Computed values

We ran r2SCAN on an Er substitutional on Al (Er_Al) in 2H-AlN and found that its unpaired electron count excluding 4f shells at charge +1 is 1 and its unpaired electron count excluding 4f shells at charge 0 is 0.0.
When a Gd substitutional on Zr (Gd_Zr) in antiferroelectric PbZrO₃ is calculated with r2SCAN, the unpaired electron count excluding 4f shells at charge 0 is 1 and the unpaired electron count excluding 4f shells at charge -1 is 0.0.
When a Gd substitutional on Al (Gd_Al) in ordered In₀.₁₂₅Al₀.₈₇₅N in Cm, #8 (alloy with ordered site occupancy, 2a crystallographic site with 4 adjacent nitrogen atoms, 1.91 Å away on average) is calculated with r2SCAN, the unpaired electron count excluding 4f shells at charge +1 is 1 and the unpaired electron count excluding 4f shells at charge 0 is 0.0.